{"compound": "Ge dangling bond backed by Ge_2O, with added NH2, in the interface region of GeO2 on a Ge(001) substrate", "system": "0.8 Å on the germanium side of interface no. 1", "method": "r²SCAN", "remark": "one site in one model; the site was built around H, so may be tight; a lower structure may be missing; the passivant also bonds to other atoms; its depth differs with its charge; not checked against measurements", "energy released on binding a free NH2 radical (positive if bound), charge 0 throughout [eV]": 3.38, "E_b (positive = bound) vs. free NH2 radical, E_F = E_VBM of Ge [eV]": 3.38, "binding energy of NH2 relative to the free radical (positive = bound), Fermi energy at the Ge gap centre [eV]": 3.30, "E_b (>0 bound, free NH2 radical reference) with E_F at the CBM of Ge [eV]": 3.17}